DFT results

LaFeSi2 [Cmcm] was studied in SCAN+rVV10 (remark: doubtful: it includes the strain energy of another functional's geometry), where its formation energy equals -0.6 eV per atom.